First-principles data

HSE predicts that a defect pair of O substituting for N and Ca substituting for Al (O<sub>N</sub>–Ca<sub>Al</sub>) in aluminum nitride (charge +1, spin 1/2, about C1 symmetry, nucleus: N with 4 Al at 1.86 to 1.90 Å, 2.8 Å from the atom with the most spin) has a local p-channel spin population (PAW-sphere projection) of 0.046 electrons.